HSE06 run on Si2CN4 in Aea2, B on N's site, on the 8b site with 1 C neighbours at a mean 1.21 Å, with the pure elements as reservoirs (remark: not checked against measurements) finished: formation energy with Fermi level at valence band top (charge -2) = 12.31 eV
r²SCAN with HSE06 band edges run on monoclinic ZrO2, iridium on the zirconium site (Ir_Zr), at the chemical-potential limit giving the lowest formation energy, Δμ(Ir) = -0.66 eV, Δμ(Zr) = -9.04 eV (elemental references) (remark: not checked against measurements) finished: formation energy with Fermi level at valence band top (charge -3) = 12.74 eV, formation energy with Fermi level in mid gap = 1.87 eV
r²SCAN with HSE06 band edges run on ZnInGaO4 in R3m, K on In's site, in the growth that favours it most, with chemical potentials relative to the elements of -2.23 eV for K and -2.98 eV for In (remark: not checked against measurements) finished: formation energy with Fermi level at valence band top (charge -2) = 6.98 eV, formation energy with Fermi level in mid gap = 3.95 eV
r²SCAN with HSE06 band edges run on cubic Dy2O3, phosphorus on the dysprosium site (P_Dy), site 8a, CN = 6 (O), d_avg = 2.28 Å, Δμ(P) = 0 eV, Δμ(Dy) = 0 eV vs. the elements (remark: the guest's 4f shell is frozen; not checked against measurements) finished: formation energy with Fermi level at valence band top (charge +2) = 0.33 eV, formation energy with Fermi level at valence band top (charge +1) = 4.09 eV, formation energy with Fermi level at valence band top (charge 0) = 6.80 eV, formation energy with Fermi level in mid gap = 5.78 eV
HSE06 run on hexagonal La2O3 in P-3m1, Cl on O's site, on the 1a site with 6 La + 6 O neighbours at a mean 2.94 Å, with the pure elements as reservoirs (remark: not checked against measurements) finished: formation energy with Fermi level at valence band top (charge 0) = 3.34 eV
r²SCAN+rVV10 with HSE06 band edges run on CdI2-type HfS2, lanthanum on the hafnium site (La_Hf), Δμ_La = 0 eV, Δμ_Hf = 0 eV, relative to the elemental phases (remark: not checked against measurements) finished: formation energy with Fermi level at valence band top (charge +2) = 1.36 eV, formation energy with Fermi level at valence band top (charge +1) = 1.51 eV, formation energy with Fermi level at valence band top (charge -1) = 1.48 eV, formation energy with Fermi level in mid gap = 0.55 eV
HSE06 run on HfSiO4 in I41/amd, interstitial Mo, with the pure elements as reservoirs (remark: a lower state may be missing; an unsure finite-size correction; a hybrid suits this metal reservoir poorly; not checked against measurements) finished: formation energy with Fermi level at valence band top (charge +6) = -9.07 eV
r²SCAN with HSE06 band edges + a polaron self-interaction correction run on rutile TiO2 in P42/mnm, Sb on Ti's site, in the growth that favours it most, with chemical potentials relative to the elements of -0.57 eV for Sb and -6.03 eV for Ti (remark: not checked against measurements) finished: formation energy with Fermi level at valence band top (charge 0) = 0.76 eV
r²SCAN with HSE06 band edges run on zinc blende AlAs in F-43m, sodium on the aluminum site (Na_Al), at the chemical-potential limit giving the lowest formation energy, Δμ(Na) = -0.92 eV, Δμ(Al) = -1.14 eV (elemental references) (remark: not checked against measurements) finished: formation energy with Fermi level at valence band top (charge +1) = 2.72 eV, formation energy with Fermi level at valence band top (charge -2) = 4.55 eV
r²SCAN+rVV10 with HSE06 band edges run on cubic AlSb, arsenic on the aluminum site (As_Al), at the chemical-potential limit giving the lowest formation energy, Δμ(As) = -0.74 eV, Δμ(Al) = -0.48 eV (elemental references) (remark: not checked against measurements) finished: formation energy with Fermi level at valence band top (charge +2) = 1.12 eV, formation energy with Fermi level at valence band top (charge +1) = 1.33 eV, formation energy with Fermi level at valence band top (charge 0) = 2.02 eV, formation energy with Fermi level at valence band top (charge -1) = 3.87 eV, formation energy with Fermi level at valence band top (charge -2) = 5.65 eV, formation energy with Fermi level in mid gap = 2.02 eV
r²SCAN+rVV10 with HSE06 band edges run on ordered In0.75Al0.25As in P-43m, silicon on the arsenic site (Si_As), atomically ordered alloy, growth limit most favourable to defect formation, silicon and arsenic chemical potentials of 0 and -0.72 eV, respectively, measured from the elements (remark: not converged with the cell's size; not checked against measurements) finished: formation energy with Fermi level at valence band top (charge 0) = 1.48 eV
r²SCAN with HSE06 band edges run on HfZrO4 in Cmmm, B on O's site, on the 4j site with 2 Hf + 1 Zr neighbours at a mean 2.10 Å, in the growth that favours it most, with chemical potentials relative to the elements of -0.18 eV for B and -4.2 eV for O (remark: the host itself is unstable; the chemical potentials are unsure; not checked against measurements) finished: formation energy with Fermi level at valence band top (charge +4) = -9.79 eV, formation energy with Fermi level at valence band top (charge +3) = -6.82 eV, formation energy with Fermi level at valence band top (charge +2) = -2.49 eV, formation energy with Fermi level at valence band top (charge +1) = 1.62 eV, formation energy with Fermi level at valence band top (charge 0) = 5.56 eV, formation energy with Fermi level at valence band top (charge -1) = 9.48 eV